Computed values

- CaCuO(BO3) in Pmma: r²SCAN (remark: the magnetic order is undecided) highest magnetic moment on any atom 0.27 μB, saturation magnetization 0.06 T, abs(P(EF)) 52 %, energy advantage of parallel spin alignment over the best alternative arrangement 0.0 meV per magnetic atom
- HfTaGe in I4/mmm: GGA-PBE net magnetization 0.00 μ_B/atom
- NbV2 in Fd-3m: GGA-PBEsol thermal pressure coefficient at 300 K (PBEsol) 3.79 MPa/K
- Cs2TiVF6 in C2/m, monoclinic: r2SCAN+U crystal density 4.23 g/cm3, decomposition energy (negative if stable) 105 meV atom⁻¹
- Rb2O in P42/mnm: PBEsol, harmonic lowest Γ-point optical phonon frequency (PBEsol, negative if imaginary) -18 cm^-1, highest Γ-point phonon frequency without LO-TO splitting (PBEsol) 254 cm^-1, PBEsol-calculated frequency of the lowest-lying cell-doubling phonon (negative for an unstable mode) 3 cm^-1, largest imaginary phonon frequency from PBEsol (shown as negative, 0 if none) -18 cm^-1, PBEsol highest phonon frequency ω_max 302 cm^-1
- Ba3CuGe5 in P-62m, hexagonal: r2SCAN+rVV10 volume per atom 26.5 Å³ per atom
- CuInSnS4 in Imma: r²SCAN ΔHf -0.59 eV atom⁻¹
- CaRh3B2 in P6/mmm, hexagonal: PBEsol, fully quasi-harmonic direction-averaged CLTE (PBEsol, full QHA, T = 300 K) 8.8 ppm/°C
- LaMo6Se6S2 in R-3, rhombohedral: GGA-PBE volume per atom 20.8 Å³ per atom
- Rh3CdB in Pm-3m, cubic: GGA-PBE crystal density 10.13 g/cm3, decomposition energy (negative if stable) 13 meV atom⁻¹, atomisation energy per atom 5.04 eV atom⁻¹, DOS at the Fermi level 0.93 per eV per atom
- nickel trihydroxide (Ni(OH)3) in P1, triclinic: r2SCAN+U+rVV10 highest magnetic moment on any atom 1.62 μB, saturation magnetization 0.25 T, energy advantage of parallel spin alignment over the best alternative arrangement 16 meV per magnetic atom
- Cs2PtH4 in P42/mnm: HSE calculated minimum direct energy gap 4.43 eV
- Sr2La2MoO8 in C2/m, monoclinic: r²SCAN crystal density 5.58 g/cm3, decomposition energy (negative if stable) 166 meV atom⁻¹, atomisation energy per atom 6.06 eV atom⁻¹
- NaGaBr2Cl2 in Cmcm: DD-r2SCANH with spin-orbit coupling calculated energy band gap 6.17 eV
- ordered Mg0.5Zn0.5CN2 in R-3m, rhombohedral: r2SCAN+rVV10 volume per atom 10.6 Å³ per atom
- CsAgH2 in I4/mcm, tetragonal: r²SCAN ΔHf -0.12 eV atom⁻¹